compound & space group & theory & atomic volume [Å³/atom] \\
\hline
Ta4C3Se2 & P-3m1, No. 164 & r2SCAN+D4 & 14 \\
Sn3Ag & Pmmm, No. 47 & r2SCAN & 25 \\